{"formula": "(100) ThCu₂Si₂ surface", "sg": "P4/nmm", "case": "d_slab = 4.1 Å", "xc": "r2SCAN+SOC", "remark": "doubtful: it includes the strain energy of another functional's geometry", "specific surface energy [J/m²]": 1.48}
{"formula": "SrZrNb2O8", "sg": "C2", "case": "neutral Zr interstitial, 24-atom cell", "xc": "PBE", "remark": "doubtful", "maximum local spin moment [μ_B]": 0.459}
{"formula": "tiemannite (mercury(II) selenide)", "case": "(110) surface plane, d_slab = 8.7 Å", "xc": "HSE06", "conduction band minimum below the vacuum level [eV]": 4.50}
{"formula": "disodium selenate", "sg": "Fddd", "case": "neutral V_Se defect, supercell size: 28 atoms, reference: pure elements", "xc": "TPSS", "remark": "doubtful: it includes the strain energy of another functional's geometry", "ΔE_f [eV]": 9.91}